With r²SCAN, we obtain for monoclinic Mg<sub>2</sub>Na<sub>3</sub>O<sub>6</sub>Sb (space group C2/m, monoclinic) a volume of 11.0 Å³ per atom.

Calculations on Na2PrErSe4 (space group P2/m) with r2SCAN+rVV10 yield a volume of 26.0 Å³ per atom.

Calculations on tetragonal Ge<sub>2</sub>MoV<sub>5</sub> (space group P-4m2, tetragonal) with r²SCAN yield a volume of 13.6 Å³ per atom.

Calculations on triclinic ClHgI<sub>2</sub> (space group P1, triclinic) with r2SCAN+rVV10 yield a volume of 35.9 Å³ per atom.